Computed values

CaY2Al9 (space group R-3m) by PBEsol → density of states within about 0.4 eV of the Fermi energy 0.474 states/eV per atom, arithmetic mean of the Voigt and Reuss shear moduli 35.13 GPa, Young's modulus (Voigt–Reuss–Hill average) 91.05 GPa, C11 132.3 GPa, C12 39.59 GPa, C13 45.42 GPa
intermetallic PtRh3Cu2Al6 (space group I4mm) by r²SCAN → density of states within about 0.4 eV of the Fermi energy 0.309 states/eV per atom, ω_max(Γ) of the simulation cell 366.2 cm^-1
GeNi2SiSr (space group Fmm2) by HSE03 → density of states within about 0.4 eV of the Fermi energy 0.463 states/eV per atom, energy of mixing ΔE_mix (reference states: SrNi2Si2 and SrNi2Ge2, both in space group I4/mmm) 0.031 meV per atom
intermetallic TaNb3Au (space group Cm) by PBEsol → density of states within about 0.4 eV of the Fermi energy 0.951 states/eV per atom, arithmetic mean of the Voigt and Reuss shear moduli 61.47 GPa, Young's modulus (Voigt–Reuss–Hill average) 166.7 GPa, ω_max(Γ) of the simulation cell 225.3 cm^-1, energy of mixing ΔE_mix (reference states: Ta4Au and Nb4Au, both in space group I4/m) -0.241 meV per atom, Hill-averaged Poisson ratio 0.356
intermetallic TaNb2Mo2Rh (space group I4mm) by r2SCAN+SOC → density of states within about 0.4 eV of the Fermi energy 0.648 states/eV per atom
Co2NiP6Si3 (space group C2) by r²SCAN → density of states within about 0.4 eV of the Fermi energy 0.461 states/eV per atom
intermetallic SrCaPt3Cu (space group R3m) by r2SCAN+SOC → density of states within about 0.4 eV of the Fermi energy 0.465 states/eV per atom
intermetallic Ti2WNi (space group Immm) by HSE06 → density of states within about 0.4 eV of the Fermi energy 0.401 states/eV per atom
intermetallic Ta2MnFeRu4 (space group I4/mmm) by PBEsol+SOC → density of states within about 0.4 eV of the Fermi energy 0.897 states/eV per atom, largest single-site spin moment (m_max) 3.189 μ_B, maximum on-site orbital magnetic moment (absolute value) 0.096 μ_B
intermetallic Sc3Co2Zn (space group P4/mmm) by HSE06 → density of states within about 0.4 eV of the Fermi energy 0.431 states/eV per atom, spin polarization near the Fermi level 29.64 %, largest single-site spin moment (m_max) 1.598 μ_B
Y2CuLiC (space group P4/mmm) by LDA → density of states within about 0.4 eV of the Fermi energy 0.821 states/eV per atom
Au4Ba2LiMgZn4 (space group C2/m) by r²SCAN → density of states within about 0.4 eV of the Fermi energy 0.432 states/eV per atom
intermetallic ZrZnAl2 (space group P4/mmm) by HSE06 → density of states within about 0.4 eV of the Fermi energy 0.211 states/eV per atom
intermetallic Zr2In (space group P6_3/mmc) by PBEsol → density of states within about 0.4 eV of the Fermi energy 1.032 states/eV per atom, arithmetic mean of the Voigt and Reuss shear moduli 50.85 GPa, Young's modulus (Voigt–Reuss–Hill average) 131.9 GPa, C11 182.2 GPa, C12 97.09 GPa, C13 51.59 GPa
Ti5S2Se6Te2 (space group P3m1) by optB88-vdW → density of states within about 0.4 eV of the Fermi energy 0.467 states/eV per atom
Sr3CaRu4P4 (space group I4mm) by r2SCAN+SOC → density of states within about 0.4 eV of the Fermi energy 0.508 states/eV per atom